V2GaC [P63/mmc], +1.2% biaxial strain in the (10-10) plane
functional: MACE-MPA-0 (machine-learned potential)
volume: 12 Å^3/atom

Sr₂AlNbO₆ [#123], P4/mmm order with 67% unlike pairs
functional: r2SCAN
volume: 12 Å^3/atom

alpha-YC₂, +2% uniaxial strain along [110], other dimensions held
functional: PET-OMat-S (machine-learned potential)
strain-induced change in total energy: 3.201 meV per atom
uniaxial stress (tension positive): 3.565 GPa

ScTiNi [Pnma]
functional: PBEsol
volume: 16 Å^3/atom